Computed values

formula & space group & case & theory & remark & highest zone-center phonon frequency [cm⁻¹] \\
\hline
Ge1 Si3 Sn2 & #156 & - & HSE06 & without LO-TO splitting & 468 \\
ZrTi3N2 & Imma & at 8 GPa & HSE06 & without LO-TO splitting & 679 \\
yttrium germanide (YGe$_{2}$) & #191 & - & PET-OMat-S (machine-learned potential) & without LO-TO splitting & 178 \\
V2Co3Ni & Cmmm & at 10 GPa & PBEsol & without LO-TO splitting & 332 \\